formula & space group & functional & ΔE$_{f}$ [eV atom⁻¹] & experiment \\
\hline
orthorhombic arsenic anhydride & - & hybrid DFT (HSE06) & -1.12 & formation enthalpy -1.359 eV/atom (298 K) \\
CeN (cerium(III) nitride) & Fm-3m, cubic & HSEsol & -1.61 & formation enthalpy -1.715 eV/atom (298 K) \\